Simulation summary

[r²SCAN ΔSCF] cubic diamond (carbon), Ir substitutional, charge +1, atom: C with 3 C at 1.51 Å and 1 Ir at 1.83 Å, 1.8 Å from the defect (remark: such values missed their lab check; one k-point can split like atoms by about 0.3 eV): C 1s XPS chemical shift relative to the defect-free host = 0.45 eV, initial-state C 1s binding-energy shift with respect to the pristine crystal = 0.76 eV, final-state contribution to the C 1s core-level shift relative to the perfect crystal = -0.31 eV